Simulation summary

At the r²SCAN level, rhombohedral Cu4SrP2 (R-3m) shows a current spin polarization (I_maj − I_min)/(I_maj + I_min) of 0.0 %, a lowest intraband plasma frequency over all polarization directions of 2.59 eV, a largest plasma energy ħω_p along any direction of 3.04 eV, a resistivity–MFP product of 29.9 10⁻¹⁶ Ω m², a best-axis resistivity scaling figure of merit ρ_0 × λ of 26.7 10⁻¹⁶ Ω m² and a worst-axis ρλ product of 39.0 10⁻¹⁶ Ω m².
At the r2SCAN+rVV10 level, tetragonal ReLu4Te2 (P4/mmm) shows a current spin polarization (I_maj − I_min)/(I_maj + I_min) of 0.0 %, a v_F (rms) of 3.36 10⁵ m/s, a lowest intraband plasma frequency over all polarization directions of 2.82 eV, a resistivity–MFP product of 21.5 10⁻¹⁶ Ω m², a best-axis resistivity scaling figure of merit ρ_0 × λ of 18.6 10⁻¹⁶ Ω m² and a worst-axis ρλ product of 23.3 10⁻¹⁶ Ω m².
At the r²SCAN level, Sr5Ge3 (I4/mcm) shows a current spin polarization (I_maj − I_min)/(I_maj + I_min) of 0.0 %, a lowest intraband plasma frequency over all polarization directions of 0.60 eV, a largest plasma energy ħω_p along any direction of 1.32 eV, a resistivity–MFP product of 102.0 10⁻¹⁶ Ω m², a best-axis resistivity scaling figure of merit ρ_0 × λ of 72.9 10⁻¹⁶ Ω m² and a worst-axis ρλ product of 504.1 10⁻¹⁶ Ω m².
At the r²SCAN level, tetragonal OsTa (P4/mmm) shows a current spin polarization (I_maj − I_min)/(I_maj + I_min) of 0.0 %, a lowest intraband plasma frequency over all polarization directions of 6.95 eV, a largest plasma energy ħω_p along any direction of 7.32 eV, a resistivity–MFP product of 6.4 10⁻¹⁶ Ω m², a best-axis resistivity scaling figure of merit ρ_0 × λ of 5.3 10⁻¹⁶ Ω m² and a worst-axis ρλ product of 7.1 10⁻¹⁶ Ω m².
At the r²SCAN level, BaPdSi (P213) shows a current spin polarization (I_maj − I_min)/(I_maj + I_min) of 0.0 %, a lowest intraband plasma frequency over all polarization directions of 2.26 eV, a largest plasma energy ħω_p along any direction of 2.26 eV, a resistivity–MFP product of 46.1 10⁻¹⁶ Ω m², a best-axis resistivity scaling figure of merit ρ_0 × λ of 46.1 10⁻¹⁶ Ω m² and a worst-axis ρλ product of 46.1 10⁻¹⁶ Ω m².
At the r2SCAN+rVV10 level, orthorhombic PdCa2H5 (Immm) shows a current spin polarization (I_maj − I_min)/(I_maj + I_min) of 0.0 %, a v_F (rms) of 8.88 10⁵ m/s, a lowest intraband plasma frequency over all polarization directions of 0.38 eV, a resistivity–MFP product of 30.2 10⁻¹⁶ Ω m², a best-axis resistivity scaling figure of merit ρ_0 × λ of 14.4 10⁻¹⁶ Ω m² and a largest plasma energy ħω_p along any direction of 5.96 eV.
According to r2SCAN+rVV10, hexagonal Mo3BaSe3 (P63/m) has a current spin polarization (I_maj − I_min)/(I_maj + I_min) of 0.0 %, a v_F (rms) of 3.94 10⁵ m/s, a lowest intraband plasma frequency over all polarization directions of 0.72 eV, a resistivity–MFP product of 36.7 10⁻¹⁶ Ω m², a best-axis resistivity scaling figure of merit ρ_0 × λ of 14.6 10⁻¹⁶ Ω m² and a worst-axis ρλ product of 150.2 10⁻¹⁶ Ω m².
According to r2SCAN+rVV10, tetragonal Ta2Se (P4/nmm) has a current spin polarization (I_maj − I_min)/(I_maj + I_min) of 0.0 %, a v_F (rms) of 2.95 10⁵ m/s, a lowest intraband plasma frequency over all polarization directions of 2.18 eV, a resistivity–MFP product of 21.0 10⁻¹⁶ Ω m², a best-axis resistivity scaling figure of merit ρ_0 × λ of 18.2 10⁻¹⁶ Ω m² and a worst-axis ρλ product of 30.4 10⁻¹⁶ Ω m².
According to r²SCAN, rhombohedral Ga7Cs (R-3m) has a current spin polarization (I_maj − I_min)/(I_maj + I_min) of 0.0 %, a lowest intraband plasma frequency over all polarization directions of 0.96 eV, a largest plasma energy ħω_p along any direction of 3.04 eV, a resistivity–MFP product of 49.6 10⁻¹⁶ Ω m², a best-axis resistivity scaling figure of merit ρ_0 × λ of 35.8 10⁻¹⁶ Ω m² and a worst-axis ρλ product of 212.9 10⁻¹⁶ Ω m².
At the r²SCAN level, trigonal SbTe2 (P-3m1) shows a current spin polarization (I_maj − I_min)/(I_maj + I_min) of 0.0 %, a lowest intraband plasma frequency over all polarization directions of 7.05 eV, a largest plasma energy ħω_p along any direction of 8.30 eV, a resistivity–MFP product of 9.6 10⁻¹⁶ Ω m², a best-axis resistivity scaling figure of merit ρ_0 × λ of 8.2 10⁻¹⁶ Ω m² and a worst-axis ρλ product of 10.5 10⁻¹⁶ Ω m².
At the r²SCAN level, tetragonal Pt6CsP2 (I4/mmm) shows a current spin polarization (I_maj − I_min)/(I_maj + I_min) of 0.0 %, a lowest intraband plasma frequency over all polarization directions of 0.58 eV, a largest plasma energy ħω_p along any direction of 4.01 eV, a resistivity–MFP product of 27.0 10⁻¹⁶ Ω m², a best-axis resistivity scaling figure of merit ρ_0 × λ of 18.3 10⁻¹⁶ Ω m² and a worst-axis ρλ product of 604.0 10⁻¹⁶ Ω m².
At the r²SCAN level, cubic HgAuMn2 (Fm-3m) shows a current spin polarization (I_maj − I_min)/(I_maj + I_min) of 0.0 %, a lowest intraband plasma frequency over all polarization directions of 5.66 eV, a largest plasma energy ħω_p along any direction of 5.66 eV, a resistivity–MFP product of 11.2 10⁻¹⁶ Ω m², a best-axis resistivity scaling figure of merit ρ_0 × λ of 11.2 10⁻¹⁶ Ω m² and a worst-axis ρλ product of 11.2 10⁻¹⁶ Ω m².
According to r²SCAN, ScFePtGa7 (I4mm) has a current spin polarization (I_maj − I_min)/(I_maj + I_min) of 0.0 %, a lowest intraband plasma frequency over all polarization directions of 2.94 eV, a largest plasma energy ħω_p along any direction of 3.36 eV, a resistivity–MFP product of 21.3 10⁻¹⁶ Ω m², a best-axis resistivity scaling figure of merit ρ_0 × λ of 19.1 10⁻¹⁶ Ω m² and a worst-axis ρλ product of 27.8 10⁻¹⁶ Ω m².